Task: estimate the PBEsol result for a substitutional Ir impurity at the Y site in Y2C3N6 [P-1] (sublattice concentration 1/6).
Answer: substitution energy 8.3 eV

Task: estimate the HSE06 result for a neutral missing Tc atom (6-fold site) in Tc2P3 (technetium phosphide) [C2/m] (30 atoms per supercell).
Answer: density of states within about 0.4 eV of the Fermi level 0.236 states/eV per atom

Task: estimate the HSEsol result for the (11-20) surface of Zr2PbC [P63/mmc] (6.7 Å film) (remark: doubtful: it includes the strain energy of another functional's geometry).
Answer: surface energy 2.1 J/m²

Task: estimate the PBEsol result for TiCoP (titanium cobalt phosphide) [Pnma].
Answer: density of states within about 0.4 eV of the Fermi level 0.470 states/eV per atom